## amorphous Al2O3 with 7.2 OH per nm², reaction C2H3O2* + H* → AcOH at a full inhibitor layer of acetic acid (bound by AcOH + OH* → C2H3O2* + H2O; 5.4 per nm²), 1.11 nm² cell
transition-state theory on ωB97M-V//r²SCAN+rVV10 results
remark: r2SCAN+rVV10 missed its lab check on layers' densities and losses; an unconfirmed saddle; one patch of a glass that a learned potential made; the slab has a lower form; with estimated vibrations
Arrhenius Ea of the forward reaction at 250 °C: 1.83 eV
log10 of the forward rate constant in s⁻¹ at 250 °C: -4.1
log10 of the rate constant of the reverse reaction in s⁻¹ at 250 °C: 9.0

## *CH3NC(CH3)O → *CH3C(O)NCH2 + *H over Rh(111)
rev-vdW-DF2 results
C-H bond length in the transition state (breaking bond): 1.49 Å
ν_imag of the transition state (magnitude, slab frozen): 891 1/cm
net charge on the adsorbate at the saddle point (Bader partitioning): -0.37 e
change in forward activation energy on including zero-point energy: -0.16 eV

## reaction CH2CHC* → CHCHC* + H* on Si-terminated ZrSi2(021) (axes c < a < b)
harmonic transition-state theory on RPBE//rev-vdW-DF2 results
log10(kf/s⁻¹) at 200 °C: 2.9
log10(kf/s⁻¹) at 300 °C: 4.7
log10(kf/s⁻¹) at 400 °C: 5.9
log10 of the reverse reaction rate per site in s⁻¹ at unit coverages and 300 °C: 0.3

## zirconium diarsenide [Pnma], after r2SCAN structural relaxation, unit cell with b < a < c
r²SCAN + spin-orbit coupling + Boltzmann transport with a constant mean free path results
remark: not checked against measurements
[ρ(B) − ρ(0)]/ρ(0) (orbital, B ⊥ J, mean of three axes, Bλ = 100 T nm): 4.2 %
[ρ(B) − ρ(0)]/ρ(0) (orbital, B ⊥ J, mean of three axes, Bλ = 1000 T nm): 110 %
longitudinal Lorentz-force magnetoresistance Δρ/ρ0 (three-axis mean, B × mean free path = 100 T nm): 1.2 %
longitudinal Lorentz-force magnetoresistance Δρ/ρ0 (three-axis mean, B × mean free path = 1000 T nm): 22 %